Computed values

According to WC, $\mathrm{Sr_{Pb}}^{0}$ in SrYPb$_{6}$ (Fm-3m, #225) (32 atoms/cell) has an average DOS within approximately ±0.4 eV of the Fermi level of 0.476 states/eV per atom.
At the GGA-PBEsol level, $\mathrm{Cu_{Co}}^{0}$ in CuCo$_{2}$Te$_{4}$ (I4$_{1}$/amd, #141) (vs. pure elements, 28 atoms/cell) shows a ΔE$_{f}$ of 1.00 eV.
According to r²SCAN+rVV10, $\mathrm{Sr_{Ca}}$ in Ca$_{2}$Ta$_{2}$O$_{7}$ (Fd-3m, #227) (1-in-8 replacement) has a calculated max. energy gap near E$_{F}$ of 2.621 eV and a calculated E$_{LUMO}$ − E$_{HOMO}$ of 2.621 eV.
According to PET-OMat-S (machine-learned potential), RuCo$_{4}$Al$_{5}$ (P4/mmm, #123) has a compression modulus of 178 GPa.
According to r²SCAN+SOC, $\mathrm{V_{In}}^{0}$ (6-fold site) in Cu$_{2}$In$_{3}$ (P-3m1, #164) (30-atom cell, In-rich growth conditions) (remark: doubtful: it includes the strain energy of another functional's geometry) has a ΔE$_{f}$ of 0.48 eV.
At the rVV10 level, HfTiTe$_{6}$ (P1, #1) shows an average distance between Ti and its 8 nearest neighbours of 2.975 angstrom.
According to r²SCAN, the (11-20) NiNbP$_{2}$ surface (P6$_{3}$/mmc, #194) (8.4 Å thick layer) has an average DOS within approximately ±0.2 eV of the Fermi level of 0.403 states/eV per atom.
According to HSE, $\mathrm{Pt_{Ga}}^{0}$ in Sr$_{3}$PtGa$_{3}$Ge$_{2}$ (P31m, #157) (vs. pure elements, 27 atoms/cell) (remark: doubtful: it includes the strain energy of another functional's geometry) has a ΔE$_{f}$ of -0.31 eV.
At the HSE level, Ta$_{4}$RhSn (I422, #97) shows an atomic volume of 18.1 Å³ per atom.
According to EAM (force field), the (0001) Ta$_{3}$Mo$_{4}$ surface (R-3m, #166) (6.5 Å thick layer) has a surface energy per unit area of 2.68 J/m².
At the GGA-PBEsol level, Cu substituting for Ni (13-fold site) in Ni6Ge2Si (P-62m) (1 in 18) shows an average DOS within approximately ±0.4 eV of the Fermi level of 0.331 states/eV per atom.
At the HISS level, ZrTi$_{5}$Ga$_{2}$C$_{2}$ (Amm2, #38) shows an atomic volume of 14.4 Å³ per atom.